{"compound": "gaseous Al(N(CH3)2)2(EtCp)", "system": "N2 bath gas at 100 Pa, reactant at 10 Pa", "method": "unimolecular rate theory on r2SCAN-D4//PBE0-D3(BJ)", "remark": "the same calculation in ωB97M-V missed its lab check on main-group rates", "upper bound on the total one-step unimolecular decomposition rate constant, as log10(k/s⁻¹), at 100 °C": -7.5, "upper bound on the total one-step unimolecular decomposition rate constant, as log10(k/s⁻¹), at 200 °C": -3.2, "upper bound on the total one-step unimolecular decomposition rate constant, as log10(k/s⁻¹), at 300 °C": -0.3, "upper bound on the total one-step unimolecular decomposition rate constant, as log10(k/s⁻¹), at 400 °C": 2.0, "minimum possible temperature for the overall single-step unimolecular decomposition rate to reach 0.01 s⁻¹ [°C]": 235}
{"compound": "A-type lanthana", "system": "nearest-neighbor H_i–H_i pair, charge +2, at a 4-fold site of O, C1 but nearly Cs symmetry, local vibrational mode: the 2nd highest of 6, shared by the defect's H and H", "method": "r2SCAN", "ω_harm [1/cm]": 3107, "harmonic vibrational frequency of the doubly deuterated defect (both H → D) [1/cm]": 2271, "harmonic wavenumber after ¹⁶O → ¹⁸O isotopic substitution of one oxygen atom 0.99 Å from the defect's hydrogen [1/cm]": 3098}
{"compound": "SiO2(101) (α-cristobalite, 4.9 single silanols/nm²)", "system": "band of the torsion of OH bonded to Si (one mode per cell) at the reacting site before the step O-HfCl3* + H2S → O-HfCl2(SH)* + HCl (earlier: HfCl4 binds at O-H and loses Cl as HCl), lateral cell size 1.6 nm²", "method": "PBEsol", "remark": "not checked against measurements", "IR intensity per cell from the dynamic dipole normal to the surface [km/mol]": 4.7}
{"compound": "gaseous MoF(OH)⁺", "system": "quartet, cation of: fluoro(hydroxo)molybdenum", "method": "B2GP-PLYP-D3(BJ)//ωB97X-D3(BJ)", "remark": "the doublet is spin-contaminated, so the true gap may differ much", "ΔE_elec (doublet − quartet) [eV]": 0.43}
{"compound": "ordered Hf0.5Zr0.5O2", "space_group": "Pc", "system": "nearest-neighbor F_O–V_O pair, ordered alloy, lowest-energy configuration for each charge state", "method": "r2SCAN", "remark": "not checked against measurements", "trace of the relaxation volume tensor for q = +1, EF at the VBM [Å³]": -1.4, "relaxation volume in charge state +1 with the Fermi level at the conduction band minimum [Å³]": 0.6, "gradient of formation energy against tensile biaxial strain, (001) plane, charge +1, p-type limit (EF at VBM) [meV/%]": -6, "strain sensitivity of the charged-state formation energy at the VBM, q = +1, uniaxial tensile stress along [100], signed per unit tensile strain [meV/%]": -16}
{"compound": "aqueous [Ga(C10H12N2O8)]⁻", "system": "distorted octahedral, singlet, ligand bound by 2 amine N and 4 carboxyl O; ligand, in any protonation state: ethylenediaminetetraacetate", "method": "B3LYP-D4/C-PCM with no outer waters", "E_ZPE [kJ/mol]": 630.5, "CN(Ga)": 6}
{"compound": "step Mo(CH2CHCH2)* + H* ⟶ CH3CHCH2* + Mo* on the Mo(111) slab", "method": "r2SCAN+rVV10//rev-vdW-DF2", "remark": "the same calculation in rev-vdW-DF2 missed its lab check; the saddle is only one stage's, and another may be higher; DFT didn't follow the whole path; the saddle is mainly another motion than the bond's breaking", "activation barrier from reactants adsorbed at infinite separation [eV]": 1.44}
{"compound": "an isolated pair of neutral Mn and Ru atoms", "system": "lowest electronic state found, relative to the separate atoms", "method": "scalar-relativistic Hartree-Fock", "remark": "not checked against measurements", "E_int at R = 0.6 Å [eV]": 993.0, "E_int at R = 0.7 Å [eV]": 538.1, "E_int at R = 0.8 Å [eV]": 302.8, "E_int at R = 0.9 Å [eV]": 178.4, "E_int at R = 1 Å [eV]": 108.4, "E_int at R = 1.1 Å [eV]": 67.45}